DFT results

Compound; Symmetry; Case; Functional; Remark; Result
Pt₃TiS₄Se₄; P3m1; P = 1 GPa; rMS-RPBEl; -; near-Fermi-level density of states (DOS, window half-width ≈ 0.4 eV) 0.246 states/eV per atom
hexagonal Laves phase Co₃Mn₂Ge; P6₃/mmc; under biaxial strain of -1.5% in the (11-20) plane; r2SCAN meta-GGA; -; "near-Fermi-level density of states (DOS, window half-width ≈ 0.4 eV) 0.600 states/eV per atom; spin polarization near the Fermi level -46.42 %; largest atomic spin magnetic moment 3.858 Bohr magnetons; strain energy 5.285 meV atom⁻¹; average in-plane stress (tensile positive) -4.343 GPa"
MnLaNP; P4/nmm; without spin polarization; r2SCAN meta-GGA; -; "near-Fermi-level density of states (DOS, window half-width ≈ 0.4 eV) 0.576 states/eV per atom; total energy relative to the ferromagnetically initialized calculation 379.7 meV per Mn atom"
Cr₈TaZr₃; R3m; -; OFR2; -; near-Fermi-level density of states (DOS, window half-width ≈ 0.4 eV) 0.729 states/eV per atom
V3WTi2C6; P-3m1; on the lattice of Ta3WTi2C6; HSE06 hybrid DFT; -; near-Fermi-level density of states (DOS, window half-width ≈ 0.4 eV) 0.381 states/eV per atom
Hf3C2Sb; P63/mmc; -; HSE12s; -; near-Fermi-level density of states (DOS, window half-width ≈ 0.4 eV) 0.288 states/eV per atom
ScBN₂; P-6m2; -; DFT-LDA; -; near-Fermi-level density of states (DOS, window half-width ≈ 0.4 eV) 0.312 states/eV per atom
Al₃Ga₃N₄P₂; P3m1; -; DFT (PBEsol); -; near-Fermi-level density of states (DOS, window half-width ≈ 0.4 eV) 0.074 states/eV per atom
CrRh12Zn3; P4/mmm; -; r2SCAN meta-GGA; -; "near-Fermi-level density of states (DOS, window half-width ≈ 0.4 eV) 0.988 states/eV per atom; spin polarization near the Fermi level 9.81 %; largest atomic spin magnetic moment 2.427 Bohr magnetons"
Fe3Pt12Al; P4/mmm; +2.25% biaxial strain in the (001) plane, other dimensions held; DFT (PBEsol); -; "near-Fermi-level density of states (DOS, window half-width ≈ 0.4 eV) 0.879 states/eV per atom; spin polarization near the Fermi level -4.94 %; largest atomic spin magnetic moment 3.393 Bohr magnetons; strain energy 23.77 meV atom⁻¹; average in-plane stress (tensile positive) 11.00 GPa"
Sn₄Rh₅CoY₄; Pm; -; DFT (PBEsol); doubtful: the average over energy may be far from the value at the Fermi level itself, and can even change the other way; near-Fermi-level density of states (DOS, window half-width ≈ 0.4 eV) 0.582 states/eV per atom
ReWMoTaSe₈; Pmm2; -; HSE06+D3(BJ); -; near-Fermi-level density of states (DOS, window half-width ≈ 0.4 eV) 0.271 states/eV per atom
W₄TaNbCN₅; Pm; -; r2SCAN meta-GGA; -; near-Fermi-level density of states (DOS, window half-width ≈ 0.4 eV) 0.357 states/eV per atom
Ni₃Mn₈Nb; P3m1; -; vdW-DF-C09; -; "near-Fermi-level density of states (DOS, window half-width ≈ 0.4 eV) 1.391 states/eV per atom; largest atomic spin magnetic moment 0.009 Bohr magnetons"
Zn₂CuRu; Pm-3m; -; r2SCAN meta-GGA; -; "near-Fermi-level density of states (DOS, window half-width ≈ 0.4 eV) 0.565 states/eV per atom; spin polarization near the Fermi level -29.18 %; largest atomic spin magnetic moment 1.254 Bohr magnetons; ΔE relative to the Fm-3m configuration 24.35 meV atom⁻¹"
Co₂CuFeLa₄Ge₈; Cm; biaxially strained by -4.5% in the (001) plane, cell otherwise fixed; DFT-LDA; -; near-Fermi-level density of states (DOS, window half-width ≈ 0.4 eV) 0.533 states/eV per atom
WNb₂Si₃C₆; P3m1; uniaxial strain ∥ [1-100]: +1%; r2SCAN meta-GGA; -; "near-Fermi-level density of states (DOS, window half-width ≈ 0.4 eV) 0.264 states/eV per atom; strain energy 1.111 meV atom⁻¹; uniaxial stress σ (positive in tension) 3.025 GPa"
Ir₁₃Mn₃; Amm2; -; r2SCAN meta-GGA; not the ground state; "near-Fermi-level density of states (DOS, window half-width ≈ 0.4 eV) 0.873 states/eV per atom; spin polarization near the Fermi level 13.98 %; GH 183.7 GPa; E_Hill 457.0 GPa; largest atomic spin magnetic moment 3.600 Bohr magnetons; ν_VRH 0.244"
Ni₆TiGe₆; P6/mmm; -; r2SCAN meta-GGA; -; "near-Fermi-level density of states (DOS, window half-width ≈ 0.4 eV) 0.558 states/eV per atom; spin polarization near the Fermi level -3.66 %; largest atomic spin magnetic moment 0.708 Bohr magnetons"
Sn₃Si₃C₄Ge₂; Cm; -; r2SCAN meta-GGA; -; near-Fermi-level density of states (DOS, window half-width ≈ 0.4 eV) 0.114 states/eV per atom
CoNi₆Si₇; P4/mmm; -; DFT (PBEsol); -; near-Fermi-level density of states (DOS, window half-width ≈ 0.4 eV) 0.390 states/eV per atom
MoTiW₂Te₈; P3m1; -; DFT-LDA; -; near-Fermi-level density of states (DOS, window half-width ≈ 0.4 eV) 0.293 states/eV per atom
Sn₂TiWSe₈; C2/m; under biaxial strain of +1% in the (001) plane; HLE17; doubtful: the average over energy may be far from the value at the Fermi level itself, and can even change the other way; near-Fermi-level density of states (DOS, window half-width ≈ 0.4 eV) 0.512 states/eV per atom
Pb₆Ge₃Si₅; R3m; at the lattice parameters of Sn₆Ge₃Si₅; DFT (PBEsol); -; near-Fermi-level density of states (DOS, window half-width ≈ 0.4 eV) 0.242 states/eV per atom
CoCu4Al7; Cmm2; at 4 GPa; DFT-LDA; -; near-Fermi-level density of states (DOS, window half-width ≈ 0.4 eV) 0.393 states/eV per atom
MgCu₆Ge; Amm2; -; DFT (PBEsol); -; "near-Fermi-level density of states (DOS, window half-width ≈ 0.4 eV) 0.289 states/eV per atom; ΔE relative to the P4/mmm configuration 3.804 meV atom⁻¹"
Zn₂Ba; Imma; -; WC; -; near-Fermi-level density of states (DOS, window half-width ≈ 0.4 eV) 0.684 states/eV per atom
TaMo3SSe7; Pm; -; rev-vdW-DF2; -; near-Fermi-level density of states (DOS, window half-width ≈ 0.4 eV) 0.345 states/eV per atom
CdMnSc₂C; P4/mmm; -; DFT-LDA; -; "near-Fermi-level density of states (DOS, window half-width ≈ 0.4 eV) 0.689 states/eV per atom; largest atomic spin magnetic moment 2.067 Bohr magnetons"
AuMn₃Nb₂; P6₃/mmc; -; AM05; -; near-Fermi-level density of states (DOS, window half-width ≈ 0.4 eV) 1.032 states/eV per atom
CsCl-type RuV; -; -; r2SCAN meta-GGA; -; near-Fermi-level density of states (DOS, window half-width ≈ 0.4 eV) 1.584 states/eV per atom
Al₆CuCoPt₄; I4/mmm; biaxially strained by +1% in the (001) plane, cell otherwise fixed; TASK; -; near-Fermi-level density of states (DOS, window half-width ≈ 0.4 eV) 0.311 states/eV per atom